CsKI2O6 [#6]
functional: DFT-HSE06
shortest K–neighbor distance in the first coordination shell: 2.925 Å
longest K–neighbour distance in the first coordination sphere: 3.731 Å